1. ScAuTe₂ in P2₁/c: r2SCAN+rVV10 average QTAIM atomic volume of Au 24.0 Å^3, average QTAIM atomic volume of Sc 11.5 Å^3, average QTAIM atomic volume of Te 39.0 Å^3
2. Mg3Ag4Ga in I4/mmm: r2SCAN average QTAIM atomic volume of Mg 6.1 Å^3, average QTAIM atomic volume of Ag 26.0 Å^3, average QTAIM atomic volume of Ga 17.5 Å^3
3. GaCoCe in C2/m: r2SCAN average QTAIM atomic volume of Ce 20.5 Å^3, average QTAIM atomic volume of Co 15.0 Å^3, average QTAIM atomic volume of Ga 19.0 Å^3
4. AlAu₈Ag₂ in C2/m: r2SCAN average QTAIM atomic volume of Ag 15.6 Å^3, average QTAIM atomic volume of Au 18.8 Å^3, average QTAIM atomic volume of Al 7.8 Å^3
5. Sn₂Ni₂Ce in P4/nmm: r2SCAN average QTAIM atomic volume of Ce 21.6 Å^3, average QTAIM atomic volume of Ni 16.5 Å^3, average QTAIM atomic volume of Sn 22.4 Å^3
6. La3RuBr3 in I4132: r2SCAN+rVV10 average QTAIM atomic volume of La 24.1 Å^3, average QTAIM atomic volume of Ru 32.5 Å^3, average QTAIM atomic volume of Br 37.7 Å^3
7. Y2InCl7 in Pnma: r2SCAN+rVV10 average QTAIM atomic volume of Y 13.9 Å^3, average QTAIM atomic volume of In 30.8 Å^3, average QTAIM atomic volume of Cl 30.0 Å^3
8. AlRh₄MgSc₂ in P4/mmm: r2SCAN average QTAIM atomic volume of Sc 9.5 Å^3, average QTAIM atomic volume of Mg 5.2 Å^3, average QTAIM atomic volume of Rh 22.5 Å^3, average QTAIM atomic volume of Al 7.4 Å^3
9. Zr12Zn3In in P4/mmm: r2SCAN average QTAIM atomic volume of Zr 19.8 Å^3, average QTAIM atomic volume of Zn 23.1 Å^3, average QTAIM atomic volume of In 28.1 Å^3
10. SnCu₄Ti in F4̄3m: r2SCAN average QTAIM atomic volume of Ti 11.6 Å^3, average QTAIM atomic volume of Cu 13.0 Å^3, average QTAIM atomic volume of Sn 20.5 Å^3
11. Tl₄OBrF in P2₁/m: r2SCAN+rVV10 average QTAIM atomic volume of Tl 30.7 Å^3, average QTAIM atomic volume of O 15.1 Å^3, average QTAIM atomic volume of Br 34.7 Å^3, average QTAIM atomic volume of F 15.5 Å^3
12. CaTlKBr₆ in P3̄1c: r2SCAN+rVV10 average QTAIM atomic volume of K 22.2 Å^3, average QTAIM atomic volume of Tl 19.5 Å^3, average QTAIM atomic volume of Ca 13.7 Å^3, average QTAIM atomic volume of Br 42.1 Å^3